crystal, system, theory, remark, result
amorphous Ga-Zn oxide (Ga:Zn = 1:2), "O atom (bonded to 1 Ga and 3 Zn; 3.64 Å from the defect) at interstitial H (charge +1; as a hydroxyl; nearest metals Zn at 2.5 Å, Zn at 2.5 Å, Zn at 2.5 Å, Zn at 2.9 Å and Ga at 2.9 Å)", DFT (r2SCAN), such values missed their lab check; a learned potential made the glass, C_Q(¹⁷O) 1.65 MHz; η (EFG) 0.51
pre-reaction complex of the gas-phase protolysis NbF5 + CH3OH → Nb(CH3O)F4 + HF, singlet, ωB97X-D3(BJ), -, Nb–F distance (bond broken in the reaction) 1.88 angstrom; Nb-F MBO (bond broken on reaction) 0.88; H–O distance (bond broken in the reaction) 0.97 angstrom; H-O MBO (bond broken on reaction) 0.94; r(Nb–O) for the bond made in the reaction 2.26 angstrom; Mayer bond order of the Nb–O bond formed in the reaction 0.32